- YScAu2Ga2 (11-20) surface (P-3m1), thickness t = 8.8 Å: r2SCAN density of states within about 0.2 eV of the Fermi level 0.492 states/eV per atom
- Pd2AgZn6 (P-62m): r2SCAN+SOC density of states within about 0.2 eV of the Fermi level 0.277 states/eV per atom